First-principles data

We ran DFT (PBE) on ordered Mo0.5W0.5 (Cmmm, No. 65) and found that its lowest optical phonon at the zone centre (negative if imaginary) is 138.6 cm⁻¹.
When Fe2Co3MnNi2 (Pmmm, No. 47) is calculated with PET-OMat-S (machine-learned potential), the lowest optical phonon at the zone centre (negative if imaginary) is 147.1 cm⁻¹.
We ran DFT (PBE) on a two-dimensional (2D) nanosheet of Sb2Te3 (strained -1.5% along both in-plane axes) and found that its lowest optical phonon at the zone centre (negative if imaginary) is 45.69 cm⁻¹.
We ran DFT (PBEsol) on a two-dimensional (2D) nanosheet of HfSSe (+3.2% uniaxial strain along the shortest lattice vector, other dimensions fixed) and found that its lowest optical phonon at the zone centre (negative if imaginary) is 103.1 cm⁻¹.
We ran DFT (PBEsol) on PbMgSeTe (R3m) and found that its lowest optical phonon at the zone centre (negative if imaginary) is 64.08 cm⁻¹.
We ran DFT (PBEsol) on Pt2ZnSn (F-43m, No. 216) (under 12 GPa pressure) and found that its lowest optical phonon at the zone centre (negative if imaginary) is 117.1 cm⁻¹.
We ran DFT (LDA) on alpha-Sr3P2O8 ((0001) in-plane biaxial strain of +0.8%) and found that its lowest optical phonon at the zone centre (negative if imaginary) is 50.89 cm⁻¹, its mean electronic relative permittivity is 3.224, its long-wavelength refractive index (mean over directions) is 1.796 and its birefringence (extraordinary less ordinary index) is 0.011.
We ran MACE-MPA-0 (machine-learned potential) on Mg2CdZnO4 (R-3m) and found that its lowest optical phonon at the zone centre (negative if imaginary) is 85.31 cm⁻¹.
When PtHg2 (P4/mmm, No. 123) (-1.5% axial strain in the [110] direction) is calculated with DFT (r2SCAN), the lowest optical phonon at the zone centre (negative if imaginary) is 50.15 cm⁻¹.
When TiSiO4 (Cmmm, No. 65) is calculated with SevenNet-l3i5+D3(BJ) (machine-learned potential), the lowest optical phonon at the zone centre (negative if imaginary) is 169.8 cm⁻¹.
When a sheet of ZrTe2 is calculated with DFT (PBE), the lowest optical phonon at the zone centre (negative if imaginary) is 95.59 cm⁻¹.
When LiInO2 (I41/amd) (+3.6% biaxial strain in the (100) plane, other dimensions held) is calculated with DFT (PBEsol), the lowest optical phonon at the zone centre (negative if imaginary) is 89.00 cm⁻¹, the mean electronic relative permittivity is 4.527 and the long-wavelength refractive index (mean over directions) is 2.128.
We ran DFT (PBE) on ordered Sc0.5Ga0.5N (P-4m2, No. 115) and found that its lowest optical phonon at the zone centre (negative if imaginary) is 194.3 cm⁻¹.
When K4PI (R-3m, No. 166) is calculated with PET-OMAD-S (machine-learned potential), the lowest optical phonon at the zone centre (negative if imaginary) is 48.33 cm⁻¹.
When RbCSeF3 (P21/c, No. 14) is calculated with DFT (PBEsol), the lowest optical phonon at the zone centre (negative if imaginary) is 19.87 cm⁻¹.
We ran SevenNet-l3i5 (machine-learned potential) on LaAlO3 (P3m1, No. 156) and found that its lowest optical phonon at the zone centre (negative if imaginary) is 115.3 cm⁻¹.